Formula	Space group	System	Method	Remark	Result
the gas-phase reaction GaMe2(StBu) → GaMe2(SH) + Me2C=CH2	-	-	r2SCAN-D4//PBE0-D3(BJ)	not checked against measurements	ΔH_rxn at 298 K 65.6 kJ/mol
hydrogen-covered (110) surface of silicon	-	reaction SnCl2(g) + H* → SnHCl2* (insertion in a surface bond) at a surface Si atom, simulation cell of area 1.25 nm²	HSE06-D3(BJ)//r2SCAN+rVV10	its k-points omit Γ, so the gap may be too wide	theoretical initial band gap E_g of the thin slab with its surface states 2.51 eV; highest occupied level of the slab relative to the vacuum level before the reaction -5.53 eV; E_LUMO of the slab vs. vacuum (before the step) -3.03 eV; theoretical band gap of the thin slab at the transition state (surface states included) 1.91 eV; theoretical electronic gap of the thin slab model with its surface states after reaction and before any product desorbs 2.49 eV
N2O/C54-TiSi2(001) adsorption system with a bare substrate	-	molecularly adsorbed at 0.64 per nm²	optB88-vdW	not checked against measurements; the thin slab distorts; the surface is metastable, as it has a lower form; at best metastable, as a reacted form is lower in r2SCAN+rVV10	adsorption energy E_ads (negative = exothermic) -2.92 eV
interstitial H in amorphous In-Ga-Zn oxide (In:Ga:Zn = 1:4:1)	-	174-atom sample no. 1, Fermi level at the conduction band minimum, against ½H2	HISS	a learned potential made the glass; not checked against measurements	defect formation energy at the lowest-energy site, q = +1 -0.41 eV; formation energy E_f at the most favorable site for charge -1, with the -1 state restricted to the hydride -0.58 eV
NH3-assisted hydrolysis of the Si-Br bond of Si(SiH3)3-Br (cluster model of halogen-etched Si) in water	-	3 extra explicit H2O, [etchant] = 1 M, direct route, no adduct	r2SCAN-D4/SMD//B3LYP-D4	this method missed its lab check; no saddle was found, so a constrained structure stands in for it	Gibbs free energy of the transition state (Si–O formation, Si–Br cleavage and H transfer) relative to the separated reactants at 25 °C 31.3 kJ/mol
platinum silicide (PtSi)	Pnma	Ni atom occupying a Pt lattice site	RPBE + defect scattering theory	not checked against measurements; the crystal distorts easily, so it may depend on the cell; spin-orbit coupling would change it	orientationally averaged specific residual resistivity (dilute limit) 4.36 μΩ cm per at.%
the gas-phase dissociative electron attachment e⁻ + RhCl(OH) → Rh(OH) + Cl⁻	-	-	r2SCAN-D4//ωB97X-D3(BJ)	not checked against measurements	0 K thermochemical threshold energy 0.15 eV
the gas-phase dissociative electron attachment e⁻ + GeH2(py) → GeH(py) + H⁻	-	py: pyridine	ωB97M-V//ωB97X-D3(BJ)	not checked against measurements	0 K thermochemical threshold energy 2.16 eV
gaseous AsOF3⁺	-	doublet, cation of: trifluorooxoarsenic	ωB97X-D3(BJ)	-	As–O distance 1.724 Å; As–F distance (center to ligand) 1.639 Å; minimum bond angle θ(F–As–F) 107 °; maximum F-As-F angle 109 °; smallest fluorine–arsenic–oxygen angle 107 °; largest ∠F–As–O 112 °
Rh(CH2CHCH2)(CO)···HI precursor complex on the gas-phase oxidative-addition pathway to RhH(CH2CHCH2)I(CO)	-	spin-zero state	PW6B95-D3(BJ)//ωB97X-D3(BJ)	not checked against measurements	H − H(separated reactants) at 298 K -79.2 kJ/mol
rhodium silicide (RhSi)	Pnma	Ni atom occupying a Si lattice site	PBEsol	it's magnetic in only some functionals	μ_Ni of the defect atom (local, > 0 if aligned with the cell moment) 0.00 Bohr magnetons
gas-phase reaction MnBr3 → MnBr2 + Br	-	-	CCSD(T)//PBE0-D3(BJ)	a large T1 diagnostic	enthalpy of bond dissociation at 298 K 104.3 kJ/mol